First-principles data

We ran DFT (PBEsol) on the (11-20) surface plane of trigonal BaMnWO$_{6}$ (P312) (5.1 Å slab) and found that its VBM depth below vacuum is 5.9 eV.
When the (10-10) surface of BeZn2STe2 (P63mc) (10.4 Å film) is calculated with SOGGA, the VBM depth below vacuum is 4.9 eV.